When polar orthorhombic (Pca21) HfO2 with Er on 6.25% of the cation sites and compensating vacancies on 1.56% of the O sites (stress-free, one quasi-random Hf30Er2O63 cell) is calculated with DFT-HSE06 (remark: not checked against measurements), the polycrystalline bulk modulus in the Hill approximation is 213 GPa and the G$_{H}$ is 109 GPa.

When polar orthorhombic (Pca21) Hf0.75Zr0.25O2 with Al on 12.5% of the cation sites and compensating vacancies on 3.12% of the O sites (stress-free, one quasi-random Hf21Zr7Al4O62 cell) is calculated with DFT-r2SCAN (remark: not checked against measurements; uncertain, as one strain is very soft), the polycrystalline bulk modulus in the Hill approximation is 160 GPa and the G$_{H}$ is 73 GPa.

When P42/nmc ZrO$_{2}$ containing 12.5 cation% Y, 6.25 cation% Ce and compensating vacancies on 3.12% of O sites (stress-free, one quasi-random Zr26Y4Ce2O62 cell) is calculated with r²SCAN+rVV10 (remark: not checked against measurements; the tetragonal cell is distorted, and is tetragonal only on average), the polycrystalline bulk modulus in the Hill approximation is 188 GPa and the G$_{H}$ is 73 GPa.

When polar orthorhombic (space group No. 29) HfO$_{2}$ co-substituted with La (12.5% of cation sites) and Ti (6.25% of cation sites) plus compensating O-site vacancies (3.12% of O sites) (stress-free, one quasi-random Hf26La4Ti2O62 cell) is calculated with r²SCAN+rVV10 (remark: not checked against measurements; the polar phase is strongly distorted; uncertain, as one strain is very soft), the polycrystalline bulk modulus in the Hill approximation is 178 GPa and the G$_{H}$ is 74 GPa.

We ran DFT (LDA) on polar orthorhombic (Pca21) ZrO2 with Zn on 6.25% of the cation sites and compensating vacancies on 3.12% of the O sites (stress-free, one quasi-random Zr30Zn2O62 cell) (remark: not checked against measurements) and found that its polycrystalline bulk modulus in the Hill approximation is 206 GPa and its G$_{H}$ is 86 GPa.

When polar orthorhombic ZrO$_{2}$ (space group Pca2_1) with 6.25% of the cations replaced by Gd and 6.25% by Ta (stress-free, one quasi-random Zr28Gd2Ta2O64 cell) is calculated with DFT-PBEsol (remark: not checked against measurements), the polycrystalline bulk modulus in the Hill approximation is 203 GPa and the G$_{H}$ is 100 GPa.

When polar orthorhombic ZrO$_{2}$ (space group Pca2_1) with 12.5% of the cations replaced by Sc and 12.5% by Nb (stress-free, one quasi-random Zr24Sc4Nb4O64 cell) is calculated with r²SCAN+rVV10 (remark: not checked against measurements), the polycrystalline bulk modulus in the Hill approximation is 195 GPa and the G$_{H}$ is 105 GPa.

When polar o-HfO$_{2}$ with 6.25% of the cations replaced by Lu and 1.56% of the O sites left vacant as compensation (stress-free, one quasi-random Hf30Lu2O63 cell) is calculated with DFT-r2SCAN (remark: not checked against measurements), the polycrystalline bulk modulus in the Hill approximation is 216 GPa and the G$_{H}$ is 109 GPa.

When Ta-substituted orthorhombic Pca2_1 HfO$_{2}$ (Ta on 12.5% of cation sites) compensated by vacancies on 3.12% of cation sites (stress-free, one quasi-random Hf27Ta4O64 cell) is calculated with DFT (LDA) (remark: not checked against measurements), the polycrystalline bulk modulus in the Hill approximation is 218 GPa and the G$_{H}$ is 113 GPa.

When polar o-ZrO$_{2}$ with 12.5% of the cations replaced by Nd and 3.12% of the O sites left vacant as compensation (stress-free, one quasi-random Zr28Nd4O62 cell) is calculated with DFT-HSE06 (remark: not checked against measurements; the polar phase is strongly distorted), the polycrystalline bulk modulus in the Hill approximation is 183 GPa and the G$_{H}$ is 83 GPa.

We ran DFT (LDA) on polar orthorhombic (Pca21) HfO2 with La on 3.12% of the cation sites, Gd on 3.12% of the cation sites and compensating vacancies on 1.56% of the O sites (stress-free, one quasi-random Hf30LaGdO63 cell) (remark: not checked against measurements) and found that its polycrystalline bulk modulus in the Hill approximation is 221 GPa and its G$_{H}$ is 110 GPa.

We ran r²SCAN+rVV10 on tetragonal P42/nmc Hf$_{0.75}$Zr$_{0.25}$O$_{2}$ with Sr substituting 6.25% of the cation sites and charge-compensating vacancies on 3.12% of the O sites (stress-free, one quasi-random Hf23Zr7Sr2O62 cell) (remark: not checked against measurements; the tetragonal cell is distorted, and is tetragonal only on average) and found that its polycrystalline bulk modulus in the Hill approximation is 210 GPa and its G$_{H}$ is 78 GPa.

We ran DFT-HSE06 on polar o-HfO$_{2}$ with 9.38% of the cations replaced by Ba and 4.69% of the O sites left vacant as compensation (stress-free, one quasi-random Hf29Ba3O61 cell) (remark: not checked against measurements; a more distorted form of the stress-free polar phase is lower) and found that its polycrystalline bulk modulus in the Hill approximation is 150 GPa and its G$_{H}$ is 86 GPa.

When polar orthorhombic (Pca21) HfO2 with Sn on 6.25% of the cation sites and uncompensated vacancies on 1.56% of the O sites (stress-free, one quasi-random Hf30Sn2O63 cell) is calculated with DFT-HSE06 (remark: not checked against measurements), the polycrystalline bulk modulus in the Hill approximation is 192 GPa and the G$_{H}$ is 108 GPa.

We ran DFT-HSE06 on polar orthorhombic (Pca21) ZrO2 with Tm on 18.8% of the cation sites and compensating vacancies on 4.69% of the O sites (stress-free, one quasi-random Zr26Tm6O61 cell) (remark: not checked against measurements; the polar phase is strongly distorted) and found that its polycrystalline bulk modulus in the Hill approximation is 187 GPa and its G$_{H}$ is 82 GPa.

When polar orthorhombic (space group No. 29) Hf$_{0.5}$Zr$_{0.5}$O$_{2}$ co-substituted with Y (12.5% of cation sites) and Ti (6.25% of cation sites) plus compensating O-site vacancies (3.12% of O sites) (stress-free, one quasi-random Hf13Zr13Y4Ti2O62 cell) is calculated with DFT (LDA) (remark: not checked against measurements; the polar phase is strongly distorted), the polycrystalline bulk modulus in the Hill approximation is 218 GPa and the G$_{H}$ is 89 GPa.

We ran r²SCAN+rVV10 on P42/nmc Hf$_{0.5}$Zr$_{0.5}$O$_{2}$ containing 6.25 cation% Y, 6.25 cation% Sc and compensating vacancies on 3.12% of O sites (stress-free, one quasi-random Hf14Zr14Y2Sc2O62 cell) (remark: not checked against measurements; the tetragonal cell is distorted, and is tetragonal only on average) and found that its polycrystalline bulk modulus in the Hill approximation is 198 GPa and its G$_{H}$ is 81 GPa.

When polar orthorhombic (Pca21) ZrO2 with Sr on 6.25% of the cation sites and compensating vacancies on 3.12% of the O sites, with the dopants filling adjacent cation planes in turn, normal to the polar phase's c axis (stress-free, Zr30Sr2O62 cell) is calculated with DFT-HSE06 (remark: not checked against measurements), the polycrystalline bulk modulus in the Hill approximation is 198 GPa and the G$_{H}$ is 90 GPa.

When Pca2₁ HfO$_{2}$ with 18.8% Ti on the cation sites (stress-free, one quasi-random Hf26Ti6O64 cell) is calculated with r²SCAN+rVV10 (remark: not checked against measurements; uncertain, as one strain is very soft), the polycrystalline bulk modulus in the Hill approximation is 172 GPa and the G$_{H}$ is 106 GPa.

When polar orthorhombic (Pca21) Hf0.5Zr0.5O2 with Al on 12.5% of the cation sites and F on 6.25% of the anion sites (stress-free, one quasi-random Hf14Zr14Al4O60F4 cell) is calculated with DFT (LDA) (remark: not checked against measurements; a more distorted form of the stress-free polar phase is lower; uncertain, as one strain is very soft), the polycrystalline bulk modulus in the Hill approximation is 200 GPa and the G$_{H}$ is 91 GPa.

We ran DFT (LDA) on polar o-HfO$_{2}$ with 12.5% of the cations replaced by B and 3.12% of the O sites left vacant as compensation (stress-free, one quasi-random Hf28B4O62 cell) (remark: not checked against measurements) and found that its polycrystalline bulk modulus in the Hill approximation is 188 GPa and its G$_{H}$ is 86 GPa.

When Ce-doped monoclinic HfO$_{2}$ (P21/c) with 12.5% of the cations substituted and the dopants clustered on neighboring sites (stress-free, Hf28Ce4O64 cell) is calculated with r²SCAN+rVV10 (remark: not checked against measurements), the polycrystalline bulk modulus in the Hill approximation is 159 GPa and the G$_{H}$ is 88 GPa.

We ran r²SCAN+rVV10 on tetragonal (P42/nmc) ZrO2 with Al on 12.5% of the cation sites and compensating vacancies on 3.12% of the O sites (stress-free, one quasi-random Zr28Al4O62 cell) (remark: not checked against measurements; the tetragonal cell is distorted, and is tetragonal only on average) and found that its polycrystalline bulk modulus in the Hill approximation is 205 GPa and its G$_{H}$ is 84 GPa.

We ran DFT (LDA) on polar orthorhombic (Pca21) ZrO2 with Y on 6.25% of the cation sites, Gd on 6.25% of the cation sites and compensating vacancies on 3.12% of the O sites (stress-free, one quasi-random Zr28Y2Gd2O62 cell) (remark: not checked against measurements; a more distorted form of the stress-free polar phase is lower) and found that its polycrystalline bulk modulus in the Hill approximation is 213 GPa and its G$_{H}$ is 86 GPa.